First-principles data

formula & space group & system & functional & remark & result \\
\hline
AlH2F adsorbed on Al-terminated Al3Ti(110) & - & - & rev-vdW-DF2 & this method missed its lab check & chemisorption or physisorption energy (negative if bound) -1.83 eV; E_form (ref. Al(s), HF(g), H2(g)) -2.27 eV \\
a-HfO2 slab with 6.7 surface OH per nm² & - & reaction O-H* + HfCl4 → O-HfCl3* + HCl at a full inhibitor layer of (dimethylamino)trimethylsilane (bound by SiMe3(NMe2) + H* → SiC3H9* + C2H7N; 2.5 per nm²), less one molecule per cell,, lateral cell area: 1.19 nm² & rev-vdW-DF2//r²SCAN+rVV10 & not checked against measurements; from a constrained structure, not a true saddle; one patch of a glass that a learned potential made; the products lie above the transition state & apparent barrier (transition state vs. separated reactants) -0.76 eV; change in transition-state energy on inhibition, inhibited minus uninhibited, most favourable site on each surface 0.55 eV \\
clean β-Si3N4(0001) surface & - & C atom (in C3H9Si; bonded to 3 H and Si; C-Si 1.87 Å) of the adsorbed product of the step SiMe3(NMe2) → SiMe3* + NMe2*, 0.67 nm⁻² coverage & r²SCAN+rVV10 & the surface is metastable, as it has a lower form; the product may have lower forms & minimum C–H bond length 1.08 Å; maximum bond distance r_max(C–H) 1.09 Å; vertical position with respect to the top non-H surface atom prior to adsorption 2.9 Å \\
TiSi2 (titanium disilicide) & Fddd & freestanding NW (wire axis ∥ [010], D = 1.32 nm), a < b < c setting, 81 atoms per wire unit cell, composition Ti27Si54, T = 300 K, transport along the wire axis & RPBE on rescaled r²SCAN geometries & not checked against measurements; partly reconstructed from the ideal cut; the k-mesh may miscount a channel & ballistic conductance G with a rigid -0.2 eV shift of the Fermi level 4.35 G₀; ballistic conductance G with a rigid -0.1 eV shift of the Fermi level 4.44 G₀; ballistic conductance G with a rigid +0.1 eV shift of the Fermi level 5.80 G₀; ballistic conductance G with a rigid +0.2 eV shift of the Fermi level 5.35 G₀ \\